Formula & System & Theory & Remark & Change in standard Gibbs free energy at 25 °C [kJ/mol] \\
\hline
reaction [NbOBr(OH)₂(H₂O)₂] (distorted octahedral, S = 0) → [NbOBr(OH)₂(H₂O)] (trigonal bipyramidal, S = 0) in water & mass-balanced with liquid-phase water & LC-ωPBE-D3(BJ)/SMD//B3LYP-D4 with no outer waters & not checked against measurements & 13.0 \\
aqueous conversion of [Ce(C2H6O7P2)(H2O)6]⁺ (capped square antiprismatic, doublet, ligand bound by 1 alcohol OH and 2 phosphoryl O, protonated at coordinated alcohol O and phosphoryl O ×2) to [Ce(C2H6O7P2)(H2O)6]⁺ (square antiprismatic, doublet, ligand bound by 2 phosphoryl O, protonated at alcohol O and phosphoryl O ×2) & ligand, in any protonation state: 1-hydroxyethane-1,1-diphosphonate & LC-ωPBE-D3(BJ)/SMD//B3LYP-D4 with no outer waters & not checked against measurements & 0.7 \\
aqueous conversion of [AsO2(HPO4)(OH)]²⁻ (tetrahedral, singlet, ligand bound by 1 phosphoryl O, protonated at phosphoryl O) to [As(PO4)(OH)4]²⁻ (trigonal bipyramidal, singlet, ligand bound by 1 phosphoryl O) & balanced by liquid water; ligand, in any protonation state: phosphate & PBE0-D3(BJ)/SMD//B3LYP-D4 with no outer waters & not checked against measurements & 26.7 \\
the aqueous conversion of [Sn(CH2N5)(CH3N5)(OH)] (distorted trigonal pyramidal, singlet, ligand bound by 2 ring N, protonated at ring N) to [Sn(CH2N5)(CH3N5)(OH)(H2O)] (seesaw, singlet, ligand bound by 2 ring N, protonated at ring N) & balanced by liquid water; ligand, in any protonation state: 5-aminotetrazolate & LC-ωPBE-D3(BJ)/SMD//B3LYP-D4 with no outer waters & not checked against measurements & 37.1 \\
aqueous conversion of [Fe(C2H7NO)2(H2O)2]²⁺ (octahedral, quintet, ligand bound by 2 alcohol OH and 2 amine N, protonated at coordinated alcohol O ×2) to [Fe(C2H7NO)2(H2O)3]²⁺ (octahedral, quintet, ligand bound by 1 alcohol OH and 2 amine N, protonated at alcohol O and coordinated alcohol O) & balanced by liquid water; ligand, in any protonation state: ethanolamine & ωB97M-V/SMD//B3LYP-D4 with no outer waters & not checked against measurements & 19.0 \\
the aqueous conversion of [Sn(HSO4)(SO4)(OH)(H2O)3] (octahedral, singlet, ligand bound by 2 sulfuryl O, protonated at sulfuryl O) to [Sn(SO4)2(H2O)4] (octahedral, singlet, ligand bound by 2 sulfuryl O) & balanced by liquid water; ligand, in any protonation state: sulfate & ωB97M-V/SMD//B3LYP-D4 with 12 explicit outer waters and a learned potential's vibrations & not checked against measurements; unsure by about 10 kJ/mol & 30.0 \\
the aqueous conversion of [Cu(HO2)(H2O2)(O2)(H2O)] (square planar, triplet, ligand bound by 2 O and 1 OH, protonated at O ×2 and coordinated O) to [Cu(HO2)(H2O2)(O2)(H2O)] (square pyramidal, singlet, ligand bound by 3 O and 1 OH, protonated at O ×2 and coordinated O) & ligand, in any protonation state: peroxide & ωB97M-V/SMD//B3LYP-D4 with no outer waters & not checked against measurements; a ligand is largely a radical, so the oxidation state is only formal & 41.2 \\
aqueous conversion of [Ce(C10H12N2O8)(OH)]²⁻ (roughly pentagonal bipyramidal, doublet, ligand bound by 2 amine N and 4 carboxyl O) to [Ce(C10H12N2O8)(OH)(H2O)]²⁻ (dodecahedral, doublet, ligand bound by 2 amine N and 4 carboxyl O) & balanced by liquid water; ligand, in any protonation state: ethylenediaminetetraacetate & PBE0-D3(BJ)/SMD//B3LYP-D4 with no outer waters & not checked against measurements & 13.4 \\
aqueous conversion of [Zr(P2O7)(H2O)6] (square antiprismatic, singlet, ligand bound by 2 phosphoryl O) to [Zr(HP2O7)(OH)(H2O)4] (pentagonal bipyramidal, singlet, ligand bound by 2 phosphoryl O, protonated at phosphoryl O) & balanced by liquid water; ligand, in any protonation state: pyrophosphate & ωB97M-V/SMD//B3LYP-D4 with 12 explicit outer waters and a learned potential's vibrations & not checked against measurements; unsure by about 10 kJ/mol & 34.0 \\
the aqueous conversion of [La(C3H2O4)(OH)(H2O)6] (distorted dodecahedral, singlet, ligand bound by 1 carboxyl O) to [La(C3H2O4)(OH)(H2O)5] (dodecahedral, singlet, ligand bound by 2 carboxyl O) & balanced by liquid water; ligand, in any protonation state: malonate & PBE0-D3(BJ)/SMD//B3LYP-D4 with no outer waters & not checked against measurements & 2.7 \\
aqueous conversion of [Bi(C6H6O7)(H2O)5]⁺ (distorted dodecahedral, singlet, ligand bound by 1 alcohol OH and 2 carboxyl O, protonated at carboxyl O and coordinated alcohol O) to [Bi(C6H6O7)(H2O)3]⁺ (pentagonal pyramidal, singlet, ligand bound by 1 alcohol OH and 2 carboxyl O, protonated at carboxyl O and coordinated alcohol O) & balanced by liquid water; ligand, in any protonation state: citrate & PBE0-D3(BJ)/SMD//B3LYP-D4 with no outer waters & not checked against measurements & -0.7 \\
aqueous conversion of [Mg(C3H3O4)(H2O)4]⁺ (octahedral, singlet, ligand bound by 2 carboxyl O, protonated at carboxyl O) to [Mg(C3H3O4)(H2O)5]⁺ (octahedral, singlet, ligand bound by 1 carboxyl O, protonated at carboxyl O) & balanced by liquid water; ligand, in any protonation state: malonate & r²SCAN-D4/SMD//B3LYP-D4 with no outer waters & not checked against measurements & 1.8 \\
the aqueous conversion of [Mg(C2H3O2)(OH)(H2O)4] (octahedral, singlet, ligand bound by 1 carboxyl O) to [Mg(C2H3O2)(OH)(H2O)3] (octahedral, singlet, ligand bound by 2 carboxyl O) & balanced by liquid water; ligand, in any protonation state: acetate & r²SCAN-D4/SMD//B3LYP-D4 with no outer waters & not checked against measurements & 1.1 \\
aqueous conversion of [Zn(CH2N5)2(OH)(H2O)]⁻ (distorted tetrahedral, singlet, ligand bound by 2 ring N) to [Zn(CH2N5)2(OH)(H2O)2]⁻ (trigonal bipyramidal, singlet, ligand bound by 2 ring N) & balanced by liquid water; ligand, in any protonation state: 5-aminotetrazolate & ωB97M-V/SMD//B3LYP-D4 with no outer waters & not checked against measurements & 12.7 \\
aqueous conversion of [Ta(C6H5O3)(OH)4] (distorted octahedral, singlet, ligand bound by 1 carbonyl O and 1 phenolic O) to [TaO(C6H5O3)(OH)2] (square pyramidal, singlet, ligand bound by 1 carbonyl O and 1 phenolic O) & balanced by liquid water; ligand, in any protonation state: maltolate & r²SCAN-D4/SMD//B3LYP-D4 with no outer waters & not checked against measurements & 19.3 \\
the aqueous conversion of [WF2(OH)3(H2O)]⁻ (octahedral, triplet) to [WOF2(OH)]⁻ (square planar, singlet) & balanced by liquid water & PBE0-D3(BJ)/SMD//B3LYP-D4 with no outer waters & not checked against measurements & 24.9 \\
aqueous conversion of [Ti(C4H3O5)(OH)3]²⁻ (distorted octahedral, singlet, ligand bound by 1 alcohol O and 2 carboxyl O) to [Ti(C4H3O5)(OH)3(H2O)]²⁻ (octahedral, singlet, ligand bound by 1 alcohol O and 1 carboxyl O) & balanced by liquid water; ligand, in any protonation state: L-malate & ωB97M-V/SMD//B3LYP-D4 with no outer waters & not checked against measurements & 18.4 \\
aqueous conversion of [Y(C10H12N2O8)(H2O)2]⁻ (dodecahedral, singlet, ligand bound by 2 amine N and 4 carboxyl O) to [Y(C10H12N2O8)(H2O)]⁻ (pentagonal bipyramidal, singlet, ligand bound by 2 amine N and 4 carboxyl O) & balanced by liquid water; ligand, in any protonation state: ethylenediaminetetraacetate & PBE0-D3(BJ)/SMD//B3LYP-D4 with no outer waters & not checked against measurements & 5.1 \\
the aqueous conversion of [Bi(C2O4)2(H2O)3]⁻ (distorted pentagonal bipyramidal, singlet, ligand bound by 4 carboxyl O) to [Bi(C2O4)2(H2O)]⁻ (square pyramidal, singlet, ligand bound by 4 carboxyl O) & balanced by liquid water; ligand, in any protonation state: oxalate & LC-ωPBE-D3(BJ)/SMD//B3LYP-D4 with no outer waters & not checked against measurements & -17.7 \\
aqueous conversion of [Sr(C5H7O2)(OH)(H2O)5] (distorted dodecahedral, singlet, ligand bound by 2 carbonyl O) to [Sr(C5H7O2)(OH)(H2O)4] (capped trigonal prismatic, singlet, ligand bound by 2 carbonyl O) & balanced by liquid water; ligand, in any protonation state: acetylacetonate & r²SCAN-D4/SMD//B3LYP-D4 with no outer waters & not checked against measurements & -0.2 \\
aqueous conversion of [WO(C2HO4)(C2O4)2(H2O)]⁻ (pentagonal bipyramidal, singlet, ligand bound by 5 carboxyl O, protonated at carboxyl O) to [WO(C2HO4)(C2O4)2]⁻ (pentagonal bipyramidal, singlet, ligand bound by 6 carboxyl O, protonated at carboxyl O) & balanced by liquid water; ligand, in any protonation state: oxalate & ωB97M-V/SMD//B3LYP-D4 with no outer waters & not checked against measurements & -3.0 \\
aqueous conversion of [Ti(C6H13NO3)(OH)2] (distorted octahedral, singlet, ligand bound by 2 alcohol O, 1 alcohol OH and 1 amine N, protonated at coordinated alcohol O) to [Ti(C6H12NO3)(OH)(H2O)] (octahedral, singlet, ligand bound by 3 alcohol O and 1 amine N) & balanced by liquid water; ligand, in any protonation state: triethanolamine & ωB97M-V/SMD//B3LYP-D4 with no outer waters & not checked against measurements & 2.8 \\
aqueous conversion of [Hf(C6H8N3O2)(OH)3(H2O)] (capped octahedral, singlet, ligand bound by 1 amine N, 1 carboxyl O and 1 ring N, protonated at ring N) to [Hf(C6H8N3O2)(OH)3] (octahedral, singlet, ligand bound by 1 amine N, 1 carboxyl O and 1 ring N, protonated at ring N) & balanced by liquid water; ligand, in any protonation state: L-histidinate & r²SCAN-D4/SMD//B3LYP-D4 with no outer waters & not checked against measurements & -17.5 \\
aqueous conversion of [Cd(C2O4)(OH)(H2O)2]⁻ (distorted trigonal bipyramidal, singlet, ligand bound by 2 carboxyl O) to [Cd(C2O4)(OH)(H2O)3]⁻ (trigonal bipyramidal, singlet, ligand bound by 1 carboxyl O) & balanced by liquid water; ligand, in any protonation state: oxalate & LC-ωPBE-D3(BJ)/SMD//B3LYP-D4 with no outer waters & not checked against measurements & 33.8 \\